Simulation summary

With r²SCAN, we obtain for a substitutional As atom neighboring a C interstitial (As(Si)–C(i)) in diamond cubic Si (defect charge of -1) (remark: such values missed their lab check; one k-point can split like atoms by about 0.3 eV; the frozen core may make Si's shifts 10 to 20% too large) an initial-state Si 2p binding-energy shift from the perfect crystal (one atom 2.1 Å from the defect's centre) of -0.41 eV, an initial-state Si 2p binding-energy shift from the perfect crystal (one atom 2.4 Å from the defect's centre) of -0.32 eV, an initial-state Si 2p binding-energy shift from the perfect crystal (mean over 2 atoms 2.7 Å from the defect's centre) of -0.23 eV, an initial-state Si 2p binding-energy shift from the perfect crystal (one atom 3.3 Å from the defect's centre) of -0.17 eV, an initial-state Si 2p binding-energy shift from the perfect crystal (mean over 2 atoms 3.8 Å from the defect's centre) of -0.52 eV and an initial-state Si 2p binding-energy shift from the perfect crystal (mean over 2 atoms 3.9 Å from the defect's centre) of -0.32 eV.